First-principles data

compound & space group & functional & remark & result \\
\hline
GaNi$_{3}$ & R-3m, no. 166 & PBEsol & - & DOS within ~0.4 eV of E$_{F}$ 1.025 states/eV per atom; degree of spin polarisation around E$_{F}$ -17.46 %; highest spin moment of any atom 0.173 μ_B \\
ScPd$_{2}$Ga$_{4}$ & R-3m, no. 166 & MACE-MPA-0 (machine-learned potential) & without LO-TO splitting & highest-frequency Γ mode without LO–TO splitting 225 cm⁻¹ \\